Computed values

MoTaW12 (P-1, No. 2) by PBEsol -> E_form 0.0 eV per atom
B2PAs (P-4m2), neutral B vacancy, 32-atom cell, from the pure elements by r²SCAN -> E_f 3.4 eV
TiPdSi2 (Pmn21), (010) surface, 11.8 Å film by MACE-MPA-0 (machine-learned potential) -> surface energy σ 0.9 J/m2
HfTi2CN2 (P-3m1, No. 164), Zr_Ti center, 1 in 8 by PBEsol -> substitution energy 0.3 eV